Relaxed structures from a DFT study of these cases:
- an O vacancy with added Cl near the interface of amorphous La2O3 on amorphous SiO2
- an O vacancy near the interface of amorphous La2O3 on amorphous SiO2

They can include metastable forms and reference structures, such as a clean host or a free molecule. Learned potentials proposed many of the starting structures, and made any amorphous part.

A periodic cell (ClLa36O123Si35, net moment 1 μB), relaxed in r2SCAN:
195
Lattice="11 0 0 0 11 0 0 0 26.0342" pbc="T T T"
Si 1.401 3.88 0.05
La 4.936 10.482 0.004
O 5.725 8.108 0.222
O 0.938 8.217 0.31
La 1.375 0.845 0.478
O 7.444 10.852 0.487
La 8.764 2.975 0.742
O 10.001 0.441 0.787
O 2.777 3.334 0.797
La 10.369 6.422 0.844
O 0.164 3.294 0.92
O 3.058 10.4 1.058
La 2.844 7.108 1.327
O 6.12 3.303 1.506
O 8.862 4.957 2.124
La 7.298 9.032 2.365
O 5.428 10.643 2.357
O 0.989 6.104 2.509
O 9.514 8.226 2.499
La 6.543 5.407 2.701
O 8.655 2.04 2.842
O 1.343 0.815 2.92
O 4.166 5.802 2.862
La 10.096 0.03 3.289
La 2.808 3.945 3.251
O 2.734 8.341 3.341
La 6.408 1.61 3.39
La 3.262 10.601 3.424
O 6.416 7.554 3.915
O 3.932 2.162 4.164
La 9.711 3.904 4.155
La 0.189 7.514 4.176
O 7.929 10.314 4.243
O 6.978 4.158 4.446
O 1.077 3.764 4.752
La 4.034 7.186 4.907
O 10.302 1.654 5.022
O 0.144 9.726 4.986
La 1.532 1.607 5.564
O 3.617 4.983 5.566
O 10.035 5.762 5.568
O 6.55 1.614 5.657
La 7.463 8.524 5.938
O 1.81 7.355 6.009
O 2.979 10.664 6.043
La 5.397 3.562 6.165
La 8.59 0.994 6.415
O 5.298 8.213 6.703
La 1.481 5.141 6.761
La 1.274 9.393 7.034
O 7.36 10.332 7.463
O 1.574 2.734 7.62
O 8.916 2.976 7.706
O 8.803 7.891 7.717
La 8.899 5.568 7.791
La 4.91 10.384 7.787
O 6.324 4.995 7.949
O 10.536 0.018 8.031
O 5.048 2.158 8.178
O 0.036 5.674 8.537
O 2.98 9.34 8.668
O 2.973 5.291 8.867
La 4.947 6.755 8.926
La 10.784 2.167 9.198
La 8.914 9.667 9.212
La 3.211 2.952 9.303
La 7.105 2.951 9.252
O 6.026 8.791 9.474
O 8.407 4.727 10.093
O 8.766 1.297 10.162
La 1.112 6.044 10.444
O 1.798 1.181 10.522
O 10.971 8.678 10.621
O 1.01 3.729 10.672
La 2.089 9.748 10.728
Cl 4.771 0.292 10.763
O 5.906 6.507 11.196
O 3.065 7.485 11.202
O 6.559 2.729 11.625
O 4.006 3.729 11.564
O 8.287 9.791 11.58
La 6.166 8.808 11.65
La 7.861 5.285 12.14
La 8.37 1.131 12.331
La 1.802 2.598 12.412
Si 5.286 3.264 12.463
O 10.52 6.264 12.695
La 4.065 6.163 12.783
La 10.049 8.717 12.787
O 10.877 1.481 13.037
O 1.376 9.675 13.107
O 1.803 5.028 13.183
O 8.764 3.352 13.306
O 5.766 4.534 13.323
O 4.617 2.075 13.412
O 7.952 7.534 13.354
Si 4.844 0.513 13.79
Si 0.458 5.626 13.852
O 5.463 7.788 13.955
O 9.485 10.678 14.152
O 3.38 0.054 14.303
Si 10.565 0.817 14.494
Si 1.998 10.185 14.485
Si 6.934 7.734 14.607
O 10.669 4.512 14.744
O 6.15 0.472 14.781
Si 9.386 3.499 14.774
O 0.879 6.842 14.918
O 0.935 0.216 15.194
O 9.901 2.06 15.366
O 3.438 6.343 15.433
O 2.434 8.904 15.389
O 7.282 9.136 15.379
O 8.202 4.111 15.721
O 7.236 6.588 15.727
Si 2.154 7.364 15.761
Si 6.71 10.501 15.979
O 5.561 4.698 16.24
Si 7.144 5.129 16.392
Si 4.16 5.401 16.603
O 7.839 0.287 16.821
O 5.41 10.23 16.907
O 3.025 4.306 16.969
O 2.027 7.345 17.38
O 0.938 2.862 17.784
O 4.423 6.406 17.848
O 7.543 5.159 17.98
Si 8.276 1.128 18.124
O 9.881 1.306 18.214
O 7.552 2.573 18.185
Si 2.349 3.517 18.204
Si 3.288 7.426 18.415
Si 5.165 9.868 18.456
O 3.409 2.371 18.62
O 3.891 8.9 18.557
Si 10.727 2.55 18.818
O 9.725 3.827 18.939
Si 8.101 3.938 18.884
O 6.534 9.168 19.017
O 4.827 0.219 19.282
O 1.956 4.505 19.437
O 7.823 0.379 19.476
Si 3.756 1.308 19.786
O 2.828 6.927 19.853
Si 7.597 9.89 20.016
O 9.055 9.196 20.198
O 2.409 0.544 20.251
O 0.349 2.195 20.281
O 7.556 4.062 20.4
Si 2.51 5.519 20.563
O 4.392 2.17 21.006
Si 1.096 1 21.098
O 3.871 4.835 21.1
O 0.338 8.194 21.182
O 0.041 10.79 21.163
Si 10.258 9.392 21.295
O 6.802 9.991 21.407
O 1.5 5.925 21.773
Si 4.394 3.53 21.878
Si 7.441 3.818 21.984
Si 1.345 7.489 22.246
O 2.869 8.106 22.236
O 8.046 2.377 22.446
O 5.873 3.832 22.418
O 1.655 1.499 22.531
O 9.527 9.377 22.725
O 8.138 5.024 22.782
Si 6.321 10.056 22.91
O 4.76 9.697 23.143
O 3.476 3.33 23.197
O 6.435 0.542 23.529
Si 3.879 8.359 23.455
O 0.813 7.794 23.738
Si 7.614 1.642 23.839
Si 2.47 2.154 23.775
O 4.93 7.183 23.783
O 7.183 9.014 23.792
Si 8.772 8.688 23.948
O 9.013 7.114 24.04
Si 8.326 5.653 24.26
O 8.874 0.847 24.497
O 1.361 2.92 24.695
O 1.001 10.364 24.716
O 3.416 1.304 24.773
O 3.043 8.636 24.826
O 7.041 2.684 24.898
Si 1.341 8.842 24.928
O 6.885 5.93 24.997
O 9.245 4.845 25.257
Si 5.545 6.829 25.275
O 9.245 9.315 25.356
La 4.919 3.514 25.664
Si 8.895 10.848 25.825
O 1.415 5.45 25.857
O 4.552 5.784 25.99

A periodic cell (ClLa36O123Si35, charge -1), relaxed in r2SCAN:
195
Lattice="11 0 0 0 11 0 0 0 26.0342" pbc="T T T"
La 4.93 10.48 0.031
Si 1.399 3.876 0.062
O 5.721 8.114 0.216
O 0.96 8.22 0.313
La 1.365 0.841 0.495
O 7.432 10.851 0.516
O 9.998 0.413 0.811
La 8.762 2.988 0.762
O 2.771 3.33 0.818
O 0.159 3.268 0.912
La 10.364 6.448 0.878
O 3.052 10.41 1.081
La 2.841 7.098 1.365
O 6.116 3.309 1.526
O 8.865 4.965 2.146
La 7.288 9.029 2.402
O 5.422 10.633 2.381
O 0.974 6.119 2.537
O 9.518 8.231 2.52
La 6.547 5.406 2.738
O 8.666 2.048 2.846
O 1.335 0.811 2.942
O 4.164 5.793 2.877
La 10.088 0.029 3.323
La 2.828 3.916 3.301
La 6.424 1.596 3.428
O 2.739 8.341 3.373
La 3.256 10.617 3.464
O 6.413 7.55 3.948
O 3.974 2.132 4.162
La 9.712 3.908 4.185
La 0.191 7.52 4.227
O 7.911 10.323 4.247
O 7.003 4.176 4.477
O 1.085 3.743 4.785
La 4.035 7.183 4.945
O 10.278 1.661 5.044
O 0.109 9.726 5.045
La 1.491 1.593 5.647
O 3.627 4.962 5.573
O 10.053 5.758 5.594
O 6.604 1.647 5.679
O 1.819 7.353 6.042
La 7.453 8.535 5.992
O 2.938 10.671 6.074
La 5.423 3.565 6.214
La 8.622 1 6.493
O 5.293 8.221 6.73
La 1.49 5.132 6.804
La 1.274 9.383 7.107
O 7.358 10.337 7.508
O 1.549 2.735 7.674
O 8.943 2.966 7.77
La 8.912 5.557 7.846
O 8.784 7.885 7.762
La 4.922 10.38 7.889
O 6.343 4.982 7.977
O 10.536 0.042 8.06
O 5.059 2.141 8.192
O 0.058 5.711 8.571
O 2.973 9.363 8.72
O 2.986 5.282 8.857
La 4.956 6.74 8.994
La 10.793 2.152 9.329
La 3.219 2.944 9.342
La 7.112 2.929 9.309
La 8.928 9.669 9.271
O 5.997 8.784 9.513
O 8.438 4.71 10.106
O 8.742 1.284 10.236
O 1.858 1.162 10.536
La 1.154 6.013 10.485
O 10.977 8.747 10.616
O 1.099 3.712 10.703
La 2.136 9.763 10.822
Cl 4.893 0.306 10.852
O 5.935 6.509 11.215
O 3.109 7.464 11.207
O 4.051 3.798 11.554
O 8.257 9.77 11.605
O 6.573 2.796 11.665
La 6.15 8.802 11.712
La 7.866 5.263 12.164
La 8.239 1.103 12.415
La 1.94 2.547 12.488
Si 5.281 3.29 12.516
O 10.589 6.269 12.681
La 4.083 6.156 12.83
La 10.047 8.716 12.797
O 10.948 1.523 13.017
O 1.293 9.575 13.126
O 1.836 4.995 13.239
O 8.769 3.333 13.325
O 4.556 2.155 13.423
O 5.788 4.573 13.359
O 7.987 7.48 13.362
Si 0.492 5.634 13.868
O 3.335 0.045 13.953
O 5.508 7.753 13.983
O 9.498 10.734 14.106
Si 2.027 10.199 14.411
Si 10.609 0.846 14.456
O 6.025 0.3 14.567
Si 6.984 7.718 14.622
Si 4.444 1.135 14.793
Si 9.403 3.508 14.783
O 10.646 4.566 14.764
O 0.918 6.865 14.918
O 0.953 0.205 15.16
O 7.366 9.139 15.331
O 9.957 2.08 15.356
O 3.468 6.372 15.447
O 2.499 8.941 15.354
O 8.211 4.098 15.74
Si 2.192 7.413 15.749
O 7.291 6.596 15.766
Si 6.673 10.504 15.836
O 5.58 4.729 16.268
Si 7.168 5.133 16.414
Si 4.178 5.428 16.62
O 7.773 0.384 16.663
O 5.486 10.113 16.884
O 3.027 4.356 16.994
O 2.045 7.397 17.369
O 0.955 2.85 17.753
O 4.437 6.441 17.863
Si 8.258 1.135 17.998
O 7.571 5.163 18.003
O 9.869 1.306 18.116
O 7.549 2.581 18.168
Si 2.347 3.53 18.197
Si 3.291 7.453 18.419
Si 5.188 9.858 18.436
O 3.887 8.925 18.587
O 3.416 2.419 18.66
Si 10.731 2.516 18.763
O 9.743 3.801 18.924
Si 8.12 3.922 18.884
O 6.501 9.133 19.105
O 4.855 0.245 19.215
O 7.838 0.336 19.33
O 1.907 4.508 19.431
Si 3.79 1.313 19.767
O 2.812 6.921 19.845
Si 7.602 9.914 20.007
O 0.347 2.136 20.226
O 9.05 9.204 20.227
O 2.452 0.537 20.252
O 7.593 4.035 20.409
Si 2.495 5.509 20.548
O 4.437 2.144 21.011
Si 1.122 0.985 21.075
O 3.852 4.803 21.072
O 0.318 8.164 21.196
O 0.087 10.759 21.162
Si 10.265 9.387 21.308
O 6.869 10.175 21.417
O 1.508 5.914 21.781
Si 4.402 3.516 21.864
Si 7.447 3.804 21.99
O 2.862 8.109 22.224
Si 1.345 7.477 22.251
O 5.875 3.857 22.401
O 1.653 1.516 22.513
O 8.017 2.35 22.465
O 9.555 9.4 22.749
O 8.159 4.994 22.799
Si 6.323 10.097 22.897
O 4.766 9.701 23.066
O 3.494 3.315 23.191
Si 3.882 8.38 23.43
O 6.403 0.546 23.613
O 0.829 7.787 23.748
O 7.179 9.018 23.742
Si 2.47 2.153 23.77
O 4.922 7.2 23.777
Si 7.595 1.646 23.876
Si 8.764 8.695 23.94
O 9.001 7.119 24.008
Si 8.324 5.659 24.264
O 8.858 0.851 24.531
O 1.374 2.935 24.692
O 0.982 10.365 24.724
O 3.401 1.294 24.775
O 3.056 8.683 24.804
O 7.04 2.713 24.917
Si 1.352 8.848 24.929
O 6.875 5.942 24.981
O 9.24 4.878 25.286
Si 5.534 6.838 25.268
O 9.208 9.305 25.366
La 4.909 3.519 25.694
O 1.406 5.448 25.889
Si 8.88 10.84 25.852
O 4.54 5.792 25.981

A periodic cell (ClLa36O123Si35, charge +1), relaxed in r2SCAN:
195
Lattice="11 0 0 0 11 0 0 0 26.0342" pbc="T T T"
O 4.557 5.773 0.007
La 4.898 10.456 0.044
Si 1.361 3.892 0.056
O 5.727 8.097 0.263
O 0.926 8.198 0.341
La 1.339 0.865 0.472
O 7.411 10.841 0.556
La 8.715 2.974 0.749
O 9.969 0.447 0.804
O 2.735 3.355 0.813
O 0.118 3.308 0.918
La 10.326 6.427 0.855
O 3.018 10.442 1.093
La 2.808 7.039 1.354
O 6.083 3.258 1.527
O 8.778 4.979 2.154
La 7.256 8.986 2.418
O 5.388 10.566 2.425
O 0.908 6.086 2.554
O 9.525 8.313 2.566
O 8.595 2.039 2.849
La 6.466 5.312 2.766
O 1.303 0.917 2.941
O 4.107 5.737 2.913
La 10.051 0.036 3.272
La 2.732 3.838 3.276
La 6.335 1.548 3.401
O 2.71 8.294 3.373
La 3.158 10.606 3.464
O 6.423 7.482 3.98
O 4.013 2.184 4.099
La 9.661 3.915 4.157
La 0.209 7.568 4.169
O 7.925 10.276 4.343
O 6.939 4.018 4.538
O 1.009 3.687 4.826
La 4.036 7.144 4.922
O 0.313 9.836 4.914
O 10.146 1.664 5.033
O 3.597 4.933 5.614
O 9.986 5.789 5.607
La 1.298 1.52 5.698
O 6.263 1.385 5.761
La 7.494 8.5 6.003
O 3.002 10.699 6.02
O 1.812 7.347 6.06
La 5.323 3.463 6.186
La 8.43 1.02 6.397
La 1.44 5.115 6.728
O 5.33 8.171 6.765
La 1.316 9.412 7.021
O 8.703 3.062 7.622
O 7.434 10.286 7.552
O 1.552 2.758 7.682
La 4.928 10.502 7.658
O 10.604 0.214 7.849
La 8.806 5.592 7.76
O 8.931 7.919 7.818
O 6.242 4.945 8.044
O 5.029 1.981 8.366
O 10.914 5.185 8.569
O 2.95 9.513 8.621
O 2.877 5.372 8.876
La 4.81 6.838 8.928
La 10.574 2.671 9.102
La 9.232 9.845 9.147
La 6.995 3.006 9.318
La 3.169 2.947 9.366
O 5.558 9.035 9.632
O 8.81 1.357 10.105
O 8.575 4.571 10.136
La 1.135 6.01 10.399
O 0.217 8.707 10.577
O 1.087 3.673 10.715
O 2.432 1.192 10.829
La 2.37 9.721 10.763
O 6.09 6.457 11.053
O 3.148 7.37 11.098
O 8.552 9.789 11.486
O 4.113 3.795 11.624
La 6.5 8.63 11.553
O 6.555 2.609 11.734
Cl 5.01 0.024 12.007
La 8.051 5.276 12.152
La 8.498 1.128 12.285
La 1.905 2.611 12.526
Si 5.375 3.344 12.546
O 10.618 6.269 12.653
La 4.164 6.194 12.759
La 10.249 8.751 12.757
O 10.97 1.438 13.04
O 1.557 9.706 13.136
O 1.913 5.086 13.159
O 8.867 3.34 13.29
O 5.945 4.639 13.299
O 8.149 7.549 13.374
O 4.64 2.328 13.679
Si 0.556 5.652 13.827
O 5.633 7.827 13.829
Si 4.8 0.763 13.97
O 9.539 10.67 14.139
O 3.426 0.167 14.484
Si 10.617 0.803 14.504
Si 7.065 7.752 14.578
Si 2.077 10.209 14.556
O 6.186 0.402 14.687
O 10.768 4.517 14.699
Si 9.476 3.509 14.766
O 0.962 6.882 14.881
O 0.958 0.184 15.241
O 9.979 2.069 15.357
O 3.526 6.361 15.416
O 2.539 8.919 15.426
O 7.356 9.144 15.384
O 8.287 4.142 15.69
O 7.285 6.596 15.697
Si 2.233 7.37 15.759
Si 6.759 10.504 15.961
O 5.624 4.699 16.218
Si 7.207 5.139 16.375
Si 4.222 5.396 16.597
O 7.864 0.351 16.767
O 3.076 4.302 16.938
O 5.456 10.262 16.883
O 2.077 7.31 17.37
O 0.962 2.885 17.76
O 4.471 6.389 17.852
O 7.595 5.177 17.961
Si 8.3 1.154 18.102
O 9.905 1.327 18.195
O 7.58 2.601 18.167
Si 2.372 3.543 18.186
Si 3.336 7.417 18.411
Si 5.184 9.886 18.434
O 3.921 8.902 18.496
O 3.414 2.394 18.631
Si 10.757 2.567 18.803
O 9.757 3.845 18.93
Si 8.134 3.957 18.884
O 6.542 9.186 19.018
O 4.822 0.233 19.251
O 7.831 0.39 19.435
O 1.968 4.561 19.389
Si 3.758 1.316 19.786
O 2.882 6.951 19.861
Si 7.593 9.919 20.025
O 9.043 9.222 20.236
O 2.416 0.544 20.255
O 0.38 2.211 20.264
O 7.589 4.068 20.399
Si 2.516 5.541 20.551
O 4.398 2.162 21.014
Si 1.102 1.012 21.097
O 3.852 4.821 21.098
O 0.334 8.219 21.209
O 0.033 10.816 21.173
Si 10.254 9.417 21.325
O 6.782 10.058 21.406
O 1.492 5.942 21.75
Si 4.394 3.528 21.878
Si 7.447 3.822 21.983
Si 1.335 7.495 22.262
O 2.861 8.105 22.264
O 5.875 3.849 22.398
O 1.653 1.514 22.534
O 8.029 2.373 22.459
O 8.144 5.019 22.795
O 9.536 9.4 22.762
Si 6.299 10.073 22.913
O 3.49 3.329 23.21
O 4.746 9.694 23.159
Si 3.867 8.359 23.484
O 6.398 0.552 23.557
Si 2.458 2.17 23.781
O 4.909 7.18 23.828
O 0.811 7.777 23.763
O 7.17 9.022 23.776
Si 7.58 1.65 23.854
Si 8.755 8.697 23.962
O 8.997 7.122 24.053
Si 8.314 5.657 24.27
O 8.822 0.847 24.54
O 1.347 2.949 24.692
O 0.973 10.347 24.749
O 3.384 1.317 24.798
O 7.012 2.705 24.904
O 3.033 8.645 24.86
O 6.873 5.926 25.006
Si 1.327 8.828 24.957
O 9.23 4.857 25.281
Si 5.539 6.822 25.31
O 9.198 9.311 25.389
La 4.883 3.499 25.672
O 1.374 5.467 25.886
Si 8.848 10.843 25.863

A periodic cell (ClLa36O123Si35, charge +1), relaxed in HSE06:
195
Lattice="11 0 0 0 11 0 0 0 26.0342" pbc="T T T"
La 4.924 10.499 0.003
Si 1.374 3.873 0.058
O 5.659 8.144 0.243
O 0.942 8.203 0.278
La 1.335 0.847 0.46
O 7.417 10.803 0.524
O 9.964 0.431 0.836
La 8.743 2.998 0.789
O 2.741 3.341 0.833
O 0.132 3.244 0.885
La 10.357 6.452 0.864
O 3.045 10.451 1.052
La 2.837 7.172 1.351
O 6.083 3.378 1.54
O 8.861 4.917 2.23
O 5.417 10.732 2.377
O 9.408 8.157 2.475
La 7.236 9.073 2.478
O 0.994 6.222 2.551
La 6.516 5.436 2.747
O 1.267 0.798 2.938
O 8.551 2.03 2.907
O 4.152 5.809 2.903
La 10.071 0.043 3.301
La 2.713 4.043 3.25
O 2.934 8.399 3.325
La 6.284 1.718 3.363
La 3.243 10.644 3.395
O 6.395 7.546 4.009
O 3.8 2.268 4.189
La 10.977 7.442 4.218
La 9.551 3.871 4.262
O 7.941 10.207 4.404
O 6.838 4.122 4.485
O 0.953 3.858 4.771
La 4.015 7.191 4.925
O 0.05 9.63 4.914
O 10.252 1.642 5.051
La 1.494 1.678 5.506
O 3.573 4.991 5.614
O 9.755 5.833 5.617
O 6.37 1.548 5.652
O 2.94 10.705 5.946
O 1.714 7.355 6.005
La 7.454 8.457 6.054
La 5.306 3.527 6.188
La 8.44 0.939 6.336
La 1.459 5.154 6.755
O 5.283 8.149 6.814
La 1.258 9.478 6.91
O 7.374 10.289 7.545
O 1.593 2.74 7.59
O 8.712 2.995 7.598
La 4.863 10.411 7.732
La 8.768 5.558 7.834
O 10.545 0.15 7.913
O 8.77 7.861 7.933
O 6.214 4.891 8.042
O 5.022 1.94 8.326
O 10.904 5.158 8.556
O 2.854 9.504 8.582
O 2.871 5.323 8.855
La 10.601 2.534 8.976
La 4.79 6.775 8.958
La 9.186 9.807 9.171
La 3.163 2.877 9.315
La 7.008 2.912 9.281
O 5.432 9.026 9.672
O 8.829 1.348 10.097
O 8.461 4.564 10.133
La 1.117 5.902 10.402
O 1.063 3.587 10.641
O 0.14 8.726 10.6
La 2.305 9.655 10.724
O 2.403 1.131 10.751
O 6.034 6.468 11.06
O 3.084 7.288 11.087
O 8.484 9.783 11.485
O 4.08 3.737 11.565
La 6.455 8.627 11.564
O 6.495 2.494 11.69
La 7.999 5.264 12.139
Cl 4.89 10.934 12.066
La 8.506 1.133 12.262
La 1.882 2.551 12.445
Si 5.334 3.271 12.486
O 10.592 6.252 12.632
La 4.142 6.141 12.736
La 10.207 8.74 12.74
O 10.961 1.45 13.056
O 1.867 5.034 13.104
O 1.513 9.723 13.119
O 5.912 4.57 13.219
O 8.815 3.335 13.281
O 8.118 7.536 13.359
O 4.577 2.295 13.638
Si 0.528 5.617 13.795
O 5.613 7.772 13.813
Si 4.728 0.744 13.993
O 9.504 10.677 14.091
O 3.354 0.174 14.533
Si 10.581 0.795 14.499
Si 7.042 7.739 14.567
Si 2.02 10.194 14.552
O 6.114 0.407 14.711
Si 9.441 3.499 14.748
O 10.736 4.495 14.671
O 0.952 6.832 14.856
O 0.887 0.138 15.255
O 9.93 2.058 15.342
O 7.31 9.152 15.344
O 3.504 6.332 15.393
O 2.495 8.887 15.386
O 8.271 4.15 15.681
O 7.285 6.605 15.703
Si 2.211 7.34 15.733
Si 6.729 10.505 15.957
O 5.624 4.712 16.204
Si 7.205 5.147 16.378
Si 4.214 5.391 16.582
O 7.842 0.363 16.739
O 3.087 4.29 16.941
O 5.457 10.241 16.907
O 2.067 7.3 17.343
O 0.967 2.871 17.754
O 4.464 6.401 17.818
O 7.595 5.172 17.963
Si 8.293 1.156 18.076
O 9.897 1.328 18.174
O 7.581 2.603 18.18
Si 2.378 3.523 18.179
Si 3.323 7.413 18.385
O 3.906 8.895 18.494
Si 5.176 9.868 18.452
O 3.417 2.369 18.611
Si 10.757 2.558 18.789
O 9.768 3.842 18.91
Si 8.148 3.958 18.887
O 6.524 9.162 19.044
O 4.815 0.214 19.265
O 7.824 0.369 19.391
O 1.978 4.53 19.389
Si 3.759 1.309 19.781
O 2.873 6.93 19.827
Si 7.603 9.911 20.006
O 9.06 9.224 20.193
O 2.416 0.552 20.258
O 0.369 2.198 20.251
O 7.639 4.08 20.413
Si 2.518 5.53 20.534
O 4.402 2.173 20.991
Si 1.102 1.016 21.096
O 3.852 4.824 21.093
O 0.352 8.226 21.154
O 0.04 10.815 21.173
Si 10.265 9.412 21.287
O 6.833 10.084 21.401
O 1.499 5.953 21.727
Si 4.405 3.531 21.862
Si 7.463 3.844 21.996
Si 1.355 7.513 22.212
O 2.879 8.125 22.209
O 5.885 3.862 22.367
O 1.66 1.528 22.526
O 8.037 2.407 22.504
O 9.538 9.37 22.715
O 8.132 5.042 22.827
Si 6.331 10.085 22.898
O 4.772 9.714 23.108
O 3.518 3.321 23.199
Si 3.877 8.392 23.431
O 6.433 0.551 23.565
O 0.828 7.812 23.705
Si 2.481 2.17 23.771
O 4.906 7.212 23.794
O 7.187 9.023 23.758
Si 7.583 1.674 23.889
Si 8.772 8.704 23.941
O 9.008 7.131 24.075
Si 8.292 5.688 24.299
O 8.839 0.903 24.577
O 1.382 2.955 24.685
O 0.973 10.371 24.731
O 3.401 1.321 24.789
O 3.036 8.693 24.794
Si 1.337 8.852 24.904
O 6.981 2.698 24.951
O 6.849 5.985 25.015
O 9.173 4.888 25.339
Si 5.504 6.869 25.289
O 9.24 9.349 25.337
La 4.871 3.558 25.695
O 1.368 5.445 25.925
Si 8.861 10.849 25.861
O 4.515 5.819 26.004

A periodic cell (ClLa36O123Si35, net moment 1 μB), relaxed in HSE06:
195
Lattice="11 0 0 0 11 0 0 0 26.0342" pbc="T T T"
Si 1.417 3.855 0.073
O 5.659 8.144 0.206
O 0.979 8.207 0.267
La 1.34 0.826 0.486
O 7.437 10.787 0.466
O 9.982 0.387 0.844
La 8.784 2.993 0.785
O 0.174 3.221 0.895
O 2.782 3.324 0.852
La 10.408 6.451 0.872
O 3.062 10.45 1.033
La 2.889 7.192 1.346
O 6.182 3.357 1.534
O 8.942 4.908 2.228
O 5.447 10.772 2.303
La 7.233 9.062 2.389
O 1.057 6.244 2.538
O 9.408 8.138 2.45
La 6.595 5.43 2.757
O 1.282 0.706 2.945
O 8.665 2.017 2.886
O 4.213 5.815 2.876
La 2.777 4.085 3.281
O 3.054 8.438 3.279
La 10.084 10.98 3.35
La 6.442 1.647 3.409
La 3.312 10.678 3.382
O 6.44 7.551 3.975
O 3.822 2.254 4.242
O 7.845 10.331 4.22
La 9.621 3.826 4.256
La 10.921 7.351 4.255
O 6.922 4.118 4.45
O 1.005 3.912 4.771
La 4.056 7.221 4.912
O 10.355 1.593 5.07
O 10.69 9.465 5.112
La 1.61 1.729 5.524
O 3.639 5.013 5.604
O 9.74 5.778 5.585
O 6.598 1.644 5.673
O 1.742 7.35 5.916
O 2.767 10.68 5.876
La 7.483 8.521 5.966
La 5.386 3.534 6.188
La 8.604 0.947 6.444
O 5.306 8.23 6.737
La 1.563 5.184 6.824
La 1.224 9.404 6.938
O 7.38 10.322 7.519
O 1.601 2.76 7.633
O 8.94 2.912 7.743
La 8.907 5.542 7.859
O 8.604 7.805 7.862
La 4.953 10.307 7.945
O 6.336 4.919 7.972
O 10.517 10.96 8.085
O 5.062 2.094 8.248
O 0.081 5.825 8.516
O 2.892 9.44 8.641
O 3.024 5.281 8.86
La 5.027 6.671 8.931
La 10.81 2.087 9.201
La 3.219 2.933 9.311
La 7.13 2.898 9.283
La 8.945 9.624 9.251
O 5.886 8.799 9.515
O 8.386 4.692 10.125
O 8.785 1.294 10.212
O 1.805 1.18 10.496
La 1.116 6.038 10.461
O 1.015 3.726 10.641
O 10.941 8.697 10.652
La 2.073 9.741 10.723
Cl 4.734 0.187 11.079
O 5.91 6.503 11.186
O 3.007 7.445 11.232
O 4.004 3.707 11.575
O 8.265 9.767 11.589
O 6.518 2.665 11.668
La 6.175 8.771 11.688
La 7.856 5.269 12.157
La 8.342 1.117 12.355
La 1.8 2.596 12.379
Si 5.271 3.261 12.498
O 10.553 6.275 12.686
La 4.058 6.154 12.781
La 10.05 8.717 12.794
O 10.891 1.507 13.036
O 1.34 9.677 13.105
O 1.808 5.007 13.192
O 8.741 3.344 13.32
O 5.785 4.562 13.288
O 7.976 7.501 13.364
O 4.548 2.208 13.554
Si 0.47 5.626 13.85
O 5.495 7.754 13.95
O 9.492 10.703 14.131
O 3.372 0.032 14.203
Si 10.575 0.834 14.481
Si 1.989 10.191 14.464
Si 6.96 7.715 14.613
O 6.075 0.35 14.652
Si 4.563 1.042 14.675
O 10.652 4.529 14.731
Si 9.385 3.505 14.774
O 0.894 6.833 14.921
O 0.935 0.223 15.188
O 9.914 2.072 15.358
O 3.449 6.351 15.426
O 2.433 8.91 15.366
O 7.312 9.132 15.358
O 8.21 4.117 15.732
O 7.263 6.598 15.755
Si 2.165 7.372 15.753
Si 6.714 10.499 15.918
O 5.581 4.716 16.242
Si 7.165 5.137 16.414
Si 4.177 5.414 16.597
O 7.816 0.363 16.725
O 5.447 10.232 16.895
O 3.052 4.314 16.967
O 2.046 7.362 17.37
O 0.965 2.863 17.771
O 4.442 6.427 17.83
O 7.565 5.163 17.999
Si 8.286 1.147 18.056
O 9.891 1.32 18.162
O 7.571 2.59 18.187
Si 2.37 3.522 18.197
Si 3.307 7.44 18.401
Si 5.185 9.875 18.446
O 3.907 8.914 18.533
O 3.426 2.378 18.613
Si 10.748 2.543 18.793
O 9.758 3.827 18.918
Si 8.137 3.942 18.896
O 6.535 9.158 19.027
O 4.84 0.228 19.258
O 7.838 0.356 19.378
O 1.974 4.511 19.425
Si 3.78 1.319 19.778
O 2.858 6.927 19.834
Si 7.623 9.897 19.986
O 9.084 9.213 20.166
O 2.438 0.56 20.256
O 0.36 2.178 20.255
O 7.635 4.06 20.424
Si 2.531 5.524 20.549
O 4.425 2.181 20.988
Si 1.12 1.009 21.096
O 3.879 4.832 21.095
O 0.363 8.203 21.142
O 0.075 10.792 21.158
Si 10.284 9.398 21.266
O 6.863 10.063 21.386
O 1.52 5.943 21.75
Si 4.422 3.535 21.869
Si 7.476 3.824 22.006
Si 1.372 7.51 22.209
O 2.891 8.13 22.193
O 5.901 3.852 22.385
O 1.675 1.522 22.526
O 8.058 2.385 22.494
O 9.551 9.369 22.69
O 8.161 5.018 22.827
Si 6.363 10.063 22.884
O 4.8 9.704 23.078
O 3.521 3.322 23.192
Si 3.898 8.39 23.411
O 6.476 0.525 23.555
O 0.845 7.823 23.697
O 7.212 8.991 23.736
Si 2.505 2.159 23.774
O 4.919 7.2 23.765
Si 7.62 1.652 23.884
Si 8.8 8.687 23.917
O 9.051 7.116 24.028
Si 8.327 5.684 24.29
O 8.89 0.892 24.561
O 1.412 2.931 24.701
O 0.994 10.378 24.72
O 3.443 1.309 24.772
O 3.06 8.702 24.77
O 7.015 2.678 24.938
Si 1.363 8.861 24.895
O 6.886 6.003 24.994
O 9.204 4.892 25.338
Si 5.522 6.861 25.261
O 9.271 9.329 25.311
La 4.919 3.537 25.741
Si 8.896 10.831 25.842
O 1.405 5.424 25.921
O 4.545 5.801 25.97
La 4.933 10.522 26.008
